Computed values

In experiments on Fe (bcc, Im-3m), the shear modulus is 83 GPa and the Young's modulus is 200 GPa (298 K).
Task: estimate the SevenNet-0 (machine-learned potential) result for hcp Fe.
Answer: shear modulus (Hill average) 69.59 GPa, Young's modulus (Hill average) 183.9 GPa, elastic constant C11 251.0 GPa, elastic constant C12 163.6 GPa, elastic constant C13 105.0 GPa and elastic constant C33 298.1 GPa

Q: What does HSE06 give for delafossite InAgO2 (space group R-3m) (under +1.12% shear between [1-100] and [11-20])?
A: The mean distance to the nearest neighbour is 2.107 Å, the shortest distance from Ag to its first shell of neighbours is 2.083 Å and the longest distance from Ag to its first shell of neighbours is 2.083 Å.

Task: estimate the PBEsol result for LiCaLuF6 (space group P3) (+1.6% uniaxial strain along [1-100]).
Answer: volume 11 Å³/atom

Task: estimate the WC result for Ag4SiCSe6 (space group Pm).
Answer: density of states within about 0.4 eV of the Fermi level 0.120 states/eV per atom